DFT results

When Ti8Re (I4/mmm) is calculated with PET-OMat-S (machine-learned potential), the lowest q = 0 optical phonon frequency ν$_{opt}$ (minus sign if imaginary) is -93.37 cm⁻¹. When Ag$_2$PdSn (#156) is calculated with PET-OMat-S (machine-learned potential), the lowest q = 0 optical phonon frequency ν$_{opt}$ (minus sign if imaginary) is 47.61 cm⁻¹. When C$_{18}$H$_8$N$_4$O$_2$ (#14) is calculated with r2SCAN+D3(BJ), the lowest q = 0 optical phonon frequency ν$_{opt}$ (minus sign if imaginary) is 28.04 cm⁻¹. We ran DFT-PBEsol on Cs$_4$Cu$_2$PBi (#38) and found that its lowest q = 0 optical phonon frequency ν$_{opt}$ (minus sign if imaginary) is 34.54 cm⁻¹, its E$_{onset}$ (α = 10 μm⁻¹) is 1.569 eV, its spectral reflectance at 589 nm is 35.56 %, its refractive index at 589 nm is 3.573, its imaginary part of the refractive index at 589 nm is 1.126 and its refractive index at 193 nm is 1.032. When C$_2$H$_2$N$_6$O$_4$ (#14) (under 3 GPa pressure) is calculated with rVV10, the lowest q = 0 optical phonon frequency ν$_{opt}$ (minus sign if imaginary) is 47.71 cm⁻¹. We ran MACE-MPA-0 (machine-learned potential) on Hf$_2$Nb$_2$Ge$_3$ (#166) and found that its lowest q = 0 optical phonon frequency ν$_{opt}$ (minus sign if imaginary) is 79.84 cm⁻¹. We ran PET-OMat-S (machine-learned potential) on Ti$_3$Ir$_3$Ge$_2$Si (#189) and found that its lowest q = 0 optical phonon frequency ν$_{opt}$ (minus sign if imaginary) is -44.13 cm⁻¹. We ran DFT-r2SCAN on zirconium dodecaboride (#225) and found that its lowest q = 0 optical phonon frequency ν$_{opt}$ (minus sign if imaginary) is 195.8 cm⁻¹. We ran DFT-PBEsol on Ba$_3$Al$_2$In$_4$ (#12) and found that its lowest q = 0 optical phonon frequency ν$_{opt}$ (minus sign if imaginary) is 32.92 cm⁻¹. When Zr$_3$FeCu (#69) is calculated with EAM (force field), the lowest q = 0 optical phonon frequency ν$_{opt}$ (minus sign if imaginary) is 10.98 cm⁻¹. When K2LaRuO6 (Fm-3m) is calculated with MACE-MPA-0 (machine-learned potential), the lowest q = 0 optical phonon frequency ν$_{opt}$ (minus sign if imaginary) is 31.60 cm⁻¹. When Ti$_3$Co$_4$Pt (#166) is calculated with PET-OMat-S (machine-learned potential), the lowest q = 0 optical phonon frequency ν$_{opt}$ (minus sign if imaginary) is 101.2 cm⁻¹. When CuNb2Sb3 (P-4m2) is calculated with DFT-PBEsol, the lowest q = 0 optical phonon frequency ν$_{opt}$ (minus sign if imaginary) is 91.66 cm⁻¹. When TiCoP (F-43m) is calculated with DFT-PBEsol, the lowest q = 0 optical phonon frequency ν$_{opt}$ (minus sign if imaginary) is 319.5 cm⁻¹, the direction-averaged optical dielectric constant is 18.11, the mean long-wavelength refractive index is 4.256 and the linear birefringence (e-ray index minus o-ray index) is 0.000. When Nb6Re7 (R-3m) is calculated with PET-OMat-S (machine-learned potential), the lowest q = 0 optical phonon frequency ν$_{opt}$ (minus sign if imaginary) is 70.07 cm⁻¹. When Pt$_3$CuSi$_6$ (#166) is calculated with MACE-MPA-0 (machine-learned potential), the lowest q = 0 optical phonon frequency ν$_{opt}$ (minus sign if imaginary) is 20.71 cm⁻¹.